Calculated properties

Si0.75Ge0.25(001)(2×1) with chemisorbed H on all spectator sites, band of the Si-Si stretch of SiH3 bonded to Si (mixed with the motion of the slab's own bonds; 2 modes per cell) at the reacting site after the step Si2H6(g) → SiH3* + SiH3* (at the two atoms of one dimer (bare Si and bare Si)), slab model with a cell area of 2.4 nm²
functional: r2SCAN+rVV10
remark: not checked against measurements; the product may have lower forms
integrated IR absorption intensity per cell, polarised along the surface normal: 0.0 km/mol

ZrHfO4 [Cmmm, #65], Li_i
functional: DFT (r2SCAN)
Bader charge on Li for defect charge state q = +1: 0.87 e